Computed values

Formula & Symmetry & System & Method & Remark & Result \\
\hline
monoclinic gallium oxide & - & gallium-site zinc adjacent to gallium-site iron (Zn(Ga)–Fe(Ga)), charge -1, spin 5/2, on the Ga site with 4 O at a mean 1.84 Å and the Ga site with 6 O at a mean 2.00 Å, about C1 symmetry, nucleus: O with 2 Ga at 1.84 to 1.94 Å and 1 Fe at 1.97 Å, 1.97 Å from the atom with the most spin & DD-PBE0 on HSE06 geometries & - & ¹⁷O Fermi contact term -12.9 MHz; electron–nuclear dipolar coupling constant T for ¹⁷O (A∥ = A_iso + 2T) -2.51 MHz; CQ(¹⁷O) 4.35 MHz; ∫(ρ↑ − ρ↓) dV over the atom's Voronoi cell 0.127 electrons \\
silicon & - & fluorine at an interstitial site adjacent to a substitutional platinum dopant (F(i)–Pt(Si)), net spin 1 μB at charge 0 and 0 μB at charge -1, in a metastable form at charge -1 & HISS & from an extrapolated curve; such barriers missed their lab check, and real ones can be far lower & classical activation energy for hole capture at charge -1, from the CC diagram 1.50 eV \\
amorphous In-Ga mixed oxide with a molar In-to-Ga ratio of 3:1 & - & O atom (bonded to 1 In and 3 Ga; 2.74 Å from the defect) at an O vacancy holding one H (charge -1; as H on metal; the missing O was bonded to 3 In and 1 Ga; nearest metals In at 1.9 Å, In at 2.0 Å, Ga at 2.1 Å, In at 2.7 Å and Ga at 3.7 Å) & LAK on r²SCAN geometries & such values missed their lab check; a learned potential made the glass; it may ionize in a larger cell; metals trap two of the electrons, and in HSE06 such forms are almost never as stable as charge +1 & ¹⁷O C_Q 2.12 MHz \\
Ge(111) with a monolayer of H (one on each outermost Ge atom) & - & etch step (*Ge)GeH(OH)2 → *GeH + Ge(OH)2(g) (Ge(OH)2 leaving), 1.25 nm² cell & r²SCAN+rVV10 & its k-points omit Γ, so the gap may be too wide & vacuum-referenced highest occupied eigenvalue of the slab prior to the step -4.74 eV; position of the slab's lowest empty level prior to reaction, with the vacuum level set to zero -3.25 eV; vacuum-referenced energy of the slab's highest occupied state after reaction and desorption of any volatile product -4.69 eV \\
the gas-phase silylation Ir(hfac)(CO)2 + Si2H6 → Ir(SiH3)(CO)2 + SiH3OC(CF3)(CHC(CF3)(O)) & - & hfac: hexafluoroacetylacetonate & transition-state theory with Eckart tunneling on ωB97M-V//ωB97X-D3(BJ) & not checked against measurements & decadic logarithm of the fraction of reactive collisions in the infinite-pressure limit at 100 °C -15.6; decadic logarithm of the fraction of reactive collisions in the infinite-pressure limit at 200 °C -13.5; decadic logarithm of the fraction of reactive collisions in the infinite-pressure limit at 300 °C -12.1; decadic logarithm of the fraction of reactive collisions in the infinite-pressure limit at 400 °C -11.1 \\
Ga dangling bond with two As and one O back-bond near the Al2O3/Ga-terminated GaAs(001) interface & - & 0.8 Å into the GaAs from interface 1, the upper cation-terminated (001) face of GaAs against Al2O3, total charge 0, reaction: among the atoms of Ga-H + H′2, a step that breaks Al-H and H-H and forms Ga-H and H-H & DFT-HSE06 & one path at one site in one model; not checked against measurements & energy of the final configuration relative to an isolated uncharged passivated centre and one H2 molecule in vacuum 0.71 eV \\
Si3H8 adsorbed on Si-terminated C54-TiSi2(111) precovered with 3.9 (Cp) per nm² & - & 1.82 nm² cell & RPBE//rev-vdW-DF2 & the same calculation in rev-vdW-DF2 missed its lab check on clean surfaces; it may split as it lands; an adsorbed state may be short-lived; the layer has a lower arrangement that the search missed; the clean surface's cell may differ in width; it binds differently on the clean surface & weakening of adsorption relative to the clean surface (positive if weaker) -0.09 eV \\
SiH3-H + H2SO5 reaction (Si–H oxidation, aqueous) & - & 3 further explicit waters, etchant at 1 mol/L, its parts already together, one-step oxidation & PBE0-D3(BJ)/SMD//B3LYP-D4 & this method missed its lab check; B3LYP-D4 and ωB97M-V disagree, so the saddle may be misplaced & ΔG‡ at 25 °C (maximum rise in G from the reactants or any prior minimum) 122.3 kJ mol⁻¹; common logarithm of the transition-state theory (TST) rate per bond per second with 1 molar pre-associated etchant at 25 °C -8.6 \\
IM2 in H3PO4-assisted H2O cleavage of the Si–O bond of the SiO2 model cluster SiF3–OSi(OH)F2 in water & - & 3 further explicit waters, etchant at 1 mol/L, associative path; at this point: adduct & B3LYP-D4/C-PCM & - & internuclear distance of the scissile Si–O bond to the leaving group 1.667 Å \\
a 5-atom Nb cluster on Ta(110) & - & lowest form found, unreacted with the surface & DFT-PBEsol & the same calculation in r2SCAN+rVV10 missed its lab check & energy gain per atom on clustering of isolated adatoms (positive if clustering is favorable) 0.73 eV; detachment energy of one atom to an isolated adatom 0.90 eV; per-atom energy with the bulk metal as zero 0.47 eV; energy cost of dividing into two surface-bound clusters with 3 and 2 atoms 1.15 eV \\
gaseous P(NH2)(OtBu)2 & - & name: aminobis(tert-butoxy)phosphine & binary-encounter-Bethe (BEB) theory on Hartree-Fock orbitals with an ωB97M-V threshold & this method missed its lab check & total electron-impact ionization cross section at the peak 28.9 Å² \\
SiH3CH3(ads) → SiH2CH3(ads) + H(ads) on Ti5Si3(0001) with mixed Si/Ti termination & - & - & r²SCAN+rVV10//rev-vdW-DF2 & not checked against measurements; run without spin, with rev-vdW-DF2's change with spin added; the program warned about an electronic state & surface reaction energy ΔE, each adsorbate in its own cell -1.11 eV \\
SiO2 on polar 4H-SiC surfaces & - & C atom (bonded to 4 Si at 1.79 to 1.86 Å; 2.5 Å from the defect's centre; 1.6 Å into the 4H-SiC from the interface at the Si face (0001) of 4H-SiC) at a C dangling bond (backed by three Si, a C adatom over a second-layer C) with N in place of the C (charge -1; spin moment 1 μB; 0.3 Å into the amorphous SiO2 from the interface at the Si face (0001) of 4H-SiC) in a stack & HSE06 ΔSCF & atoms' shifts narrowly missed their lab check; one small model of the interface; the mean of any spin-split line; its carriers may lie in a trap of the stack's own; atoms move off their sites & C 1s binding energy shift with respect to the average in the interior of defect-free 4H-SiC -1.27 eV \\
InAlP2 (P-4m2) with a substitutional Si concentration of 6.8×10²⁰/cm³ (6.25% of In lattice sites) & - & ordered alloy, periodic array of neutral dopants, at the undoped r2SCAN lattice, no spin-orbit coupling & TASK on r²SCAN geometries & the same calculation in HSE06 missed its lab check; the sampled k-points may miss some valleys & m*e,opt of the undoped host at matched carrier density with jellium compensation 0.472 mₑ; bare plasma energy of the jellium-doped host at the same electron density 1.41 eV \\
the gas-phase protolysis WO2Cl2 + (CH3)3CNH2 → WO2((CH3)3CNH)Cl + HCl & - & - & CCSD(T)//ωB97X-D3(BJ) & the same calculation in ωB97M-V missed its lab check on transition metals' reaction enthalpies & ΔrH(298 K) 4.9 kJ mol⁻¹ \\
amorphous In-Zn mixed oxide with a molar In-to-Zn ratio of 1:3 & - & O atom (bonded to 1 In and 3 Zn at 1.98 to 2.16 Å), defect-free, quenched sample 5 & LAK on r²SCAN geometries & such values missed their lab check; a learned potential made the glass & ¹⁷O C_Q -1.89 MHz \\
barium fluoride & Fm-3m, no. 225 & fluorite-type structure, in tension along [100], other stresses relaxed & DFT-r2SCAN & past the first instability in r2SCAN & strain energy at 47.5% tensile strain 898.5 meV atom⁻¹; strain energy at 50% tensile strain 983.7 meV atom⁻¹; strain energy at 52.5% tensile strain 1070.1 meV atom⁻¹; strain energy at 55% tensile strain 1157.4 meV atom⁻¹; strain energy at 57.5% tensile strain 1245.3 meV atom⁻¹ \\
CH3CH2O adsorbed on the (111) surface of rhodium precovered with 1.3 hfac per nm² & - & 1.57 nm² cell, hfac: hexafluoroacetylacetonate & rev-vdW-DF2 & this method missed its lab check on clean surfaces & energy of formation from CH4(g), H2O(g) and H2(g) 0.96 eV \\
(101) face of α-cristobalite (SiO2) bearing 4.9 single silanols (≡Si–OH) per square nanometre & - & reaction O-WF5* + H2Se → O-WF4(SeH)* + HF (co-reactant's ligand exchange; following O-H* + WF6 → O-WF5* + HF; the grafted W is bonded to one O of the surface), 1.63 nm² cell & r²SCAN+rVV10 & this method missed its lab check on barriers; a higher saddle may lie on the way & E_act (adsorbed reactants → TS) 0.89 eV; barrier height measured from the separated reactants 0.48 eV; reverse activation energy relative to the adsorbed products 0.37 eV; overall activation energy (maximum energy increase from any state to any later state, including desorption) 1.08 eV \\
Si0.5Ge0.5(100)-(2×1) with one H per dimer atom, at an adsorbed HCl amount of 4.9 nm⁻² & - & 1.23 nm² cell & HSE06//r²SCAN+rVV10 & a rebuilt layer, which a real surface needn't reach; one random arrangement of the alloy; r2SCAN+rVV10 missed its lab check on level shifts & E_HOMO of the slab's top half (vs. vacuum level) -5.83 eV; LUMO level of the upper half of the slab relative to vacuum -3.84 eV \\
Mg3CdTe4 (magnesium cadmium telluride) & P-43m, no. 215 & aluminum at an interstitial site (Al(i)), an ordered alloy, with the pure elements as reservoirs & rev-vdW-DF2 with HSE06 band edges & a lower state may be missing; not checked against measurements & formation energy with the Fermi level at midgap 1.63 eV; preferred defect charge q with the electron chemical potential at mid-gap 1 e \\
aluminum nitride & - & aluminum-site hafnium adjacent to aluminum-site hafnium (Hf(Al)–Hf(Al)), charge +1, spin 1/2, about Cs symmetry, nucleus: Al with 4 N at 1.85 to 1.90 Å, 3.24 Å from the atom with the most spin & DD-PBE0 on HSE06 geometries & - & quadrupole coupling constant CQ(²⁷Al) -3.72 MHz; ∫(ρ↑ − ρ↓) dV over the atom's Voronoi cell 0.007 electrons \\
GaN(10-10) (clean surface) & - & C atom (bonded to O and Co) of intact adsorbed CoCp(CO)2, coverage 1.01 per nm² & r²SCAN ΔSCF on r²SCAN+rVV10 geometries & its lab check passed, but had no case like this; less sure, as electrons probably drifted into a level that the hole pulls down & EB(C 1s) (adsorbate-free surface E_vac = 0, calibrated to one experimental line) 291.92 eV \\
the reaction Cu(dmap)2* → Cu(dmap)* + dmap* on Al-terminated θ-CuAl2(001) precovered with 5.5 C2H5 per nm² & - & 1.83 nm² cell, dmap: 1-dimethylamino-2-propoxide & harmonic transition-state theory on r²SCAN+rVV10//rev-vdW-DF2 & the same calculation in rev-vdW-DF2 missed its lab check on clean surfaces' barriers; the surface itself rearranges; the layer rearranges into a higher form than its reference, and a lower one may exist; any barrier to entering the layer is left out; may be too fast, as any rise to the separated fragments isn't counted & log10 of the probability of reaction per impinging gas molecule at 300 °C, provided the layer does not block it -4.7 \\